We ran r²SCAN+rVV10 on the Sn_Nb defect at the (11-20) 180° domain wall in R3c LiNbO3 (on the Y wall with the defect in charge state -1 at (0, 0, 0) of the paraelectric parent's rhombohedral cell, one defect every 82 Å² of wall) (remark: not checked against measurements) and found that its barrier for the same area of wall without the defect is 0.212 eV. When the F_i–S_O complex in low quartz (silica) (charge +1, atom: F with 1 S at 1.63 Å, part of the defect) is calculated with r²SCAN, the Bader charge of F (ground state) is -0.66 e. We ran PBEsol ΔSCF on HSE06 geometries on an O atom (bonded to 2 Si at 1.64 Å with an angle of 144°; 4.1 Å from the defect's centre; 0.1 Å into the Si from the interface) at a Si dangling bond (backed by three Si) (charge 0; spin moment 1 μB; 0.6 Å into the Si from the interface) in a stack of HfSiO4 on (001)-oriented Si (remark: atoms' shifts narrowly missed their lab check; one small model of the interface; includes this model's interface dipole) and found that its initial-state part of the O 1s shift (relative to the mean line inside the amorphous HfSiO4 without the defect) is 0.16 eV and its final-state (screening) part of the O 1s shift (relative to the mean line inside the amorphous HfSiO4 without the defect) is -0.51 eV. We ran CCSD(T)//PBE0-D3(BJ) on the gas-phase reaction AlH2(tBu) → AlH2 + tBu (remark: not checked against measurements) and found that its bond dissociation enthalpy at 298 K is 288.2 kJ/mol. When the reaction Ti(C2H4)CpCl2* → TiCpCl2* + C2H4* on Al-terminated Al3Ti(110) is calculated with rev-vdW-DF2 (remark: this method missed its lab check), the activation barrier from the adsorbed reactant is 0.55 eV. We ran r²SCAN with half a core hole on an O atom (neighbours Ga at 1.80 Å (which has 4 O), In at 2.15 Å (6 O), In at 2.19 Å (6 O)) in a-InGaZnO (In:Ga:Zn = 5:1:3) (pristine structure from quench run 1, 1 eV line broadening, absolute energy scale set by the measured peak of ZnO) (remark: not checked against measurements; a learned potential made the glass) and found that its peak cross-section of the O K-edge absorption (1st of 2 peaks) is 1.40 Mb and its peak cross-section of the O K-edge absorption (2nd of 2 peaks) is 0.96 Mb. We ran r²SCAN on an O atom (bonded to 2 In and 2 Zn at 1.91 to 2.20 Å) in amorphous In-Zn-O with In:Zn = 1:1 (quenched structure 1, no defects) (remark: such values missed their lab check; a learned potential made the glass) and found that its quadrupole coupling C_Q of ¹⁷O is -2.32 MHz and its field-gradient asymmetry η is 0.55. We ran LC-ωPBE-D3(BJ)/SMD//B3LYP-D4 on the oxidation of the Si–Ge bond in the SiGe cluster model Si(OH)3-GeH3 by H2O2 in aqueous solution (microsolvated by 3 additional H2O, c(etchant) = 1 mol/L, oxidation in multiple steps) (remark: this method missed its lab check; ωB97M-V's barriers for Ge and SiGe are far above those from measured etch rates) and found that its Gibbs energy barrier at 25 °C (largest rise from the reactants or any minimum reached first) is 113.7 kJ/mol and its log10 of the Eyring rate per bond in s⁻¹ (25 °C, 1 mol/L of etchant) is -7.1. When delta-Ni3Sb (r2SCAN cell and atomic positions, with b > c > a) is calculated with r²SCAN, the ballistic conductance per area (across the (001) plane) is 0.858 ×10¹⁵ S/m², the ballistic conductance per area (across the (100) plane) is 0.976 ×10¹⁵ S/m², the ballistic conductance per area (across the (010) plane) is 0.742 ×10¹⁵ S/m², the ballistic conductance per area (across the (110) plane) is 0.923 ×10¹⁵ S/m², the ballistic conductance per area (across the (101) plane) is 0.960 ×10¹⁵ S/m² and the ballistic conductance per area (across the (011) plane) is 0.796 ×10¹⁵ S/m². We ran LAK on r²SCAN geometries on an O atom (bonded to 3 Ga at 1.86 to 1.95 Å) in amorphous In-Ga-O with In:Ga = 1:1 (quenched structure 2, no defects) (remark: such values missed their lab check; a learned potential made the glass) and found that its quadrupole coupling C_Q of ¹⁷O is 5.81 MHz. We ran PBE0-D3(BJ)/SMD//B3LYP-D4 on the aqueous GeH2(OH)-SiH3 + F⁻ reaction (Ge–Si cleavage, SiGe cluster model) (with 3 extra explicit water molecules and 1 M etchant, via an associative route) (remark: this method missed its lab check) and found that its Gibbs energy of the reactant complex relative to the separated reactants (25 °C) is 25.8 kJ/mol, its Gibbs energy of the first intermediate relative to the separated reactants (adduct, 25 °C) is 48.1 kJ/mol, its Gibbs energy of the second intermediate relative to the separated reactants (with the bond broken and a new group on the center, 25 °C) is 128.7 kJ/mol, its Gibbs energy of the third intermediate relative to the separated reactants (with the bond broken and a new group on the center, 25 °C) is 132.5 kJ/mol, its Gibbs energy of the fourth transition state relative to the separated reactants (H transfer, 25 °C) is 136.5 kJ/mol and its Gibbs energy of the product complex relative to the separated reactants (25 °C) is 35.6 kJ/mol. We ran scalar-relativistic r²SCAN on a free pair of neutral zinc and iridium atoms (lowest electronic state identified) and found that its energy of the next electron configuration found above the lowest (2 Å apart) is 0.01 eV and its energy of the next electron configuration found above the lowest (2.2 Å apart) is 0.30 eV. We ran PBEsol (partly with r²SCAN force constants) + T-matrix and Boltzmann transport on interstitial Li in zinc-blende BP (F-43m) (charge +1, no free-carrier scattering) (remark: the same calculation in r2SCAN missed its lab check on dopants that give free carriers) and found that its threshold defect concentration (lowering the lattice thermal conductivity at 300 K by 10%) is 2.9e+19 cm⁻³ and its threshold defect concentration (lowering the lattice thermal conductivity at 300 K by 50%) is 5.3e+20 cm⁻³. We ran r²SCAN ΔSCF on r²SCAN+rVV10 geometries on a Cl atom (in Cl3Hf; bonded to Hf) of the adsorbed product of the step HfCl4 → HfCl3* + Cl* on pristine (10-10)-oriented slab of wurtzite-phase ZnO (adsorbed at a surface density of 0.75 × 10¹⁴ per cm²) (remark: its lab check passed, but had no case like this; the product may have lower forms) and found that its core-level Cl 2p3/2 binding energy (from the vacuum level of the adsorbate-free surface, calibrated to one measured line) is 204.79 eV. When a C atom (in C2H6FSi; bonded to 3 H and Si; one of 2 alike) of reacted SiMe3F (split into C2H6FSi (on Ru) and CH3 (on Ru)) on adsorbate-free Ru(0001) (adsorbed at a surface density of 0.99 × 10¹⁴ per cm²) is calculated with r²SCAN on r²SCAN+rVV10 geometries (remark: other products may be lower), the Bader charge of C (ground state) is -0.75 e, the Bader charge of C (with the core hole, counting its charge) is -1.40 e and the adsorbate's gain of Bader electrons with the core hole (which overstates the charge transfer) is 0.57. When the band of the wag of NH2 bonded to two Mo (one mode per cell) at the reacting site after the step NH3 → NH2* + H* (NH3 dissociates at a bond to H) on adsorbate-free Mo(110) (1.1 nm² surface cell) is calculated with r²SCAN+rVV10 (remark: such values missed their lab check in r2SCAN+rVV10; the product may have lower forms), the harmonic wavenumber is 704 cm-1 and the harmonic wavenumber with D in place of H is 542 cm-1.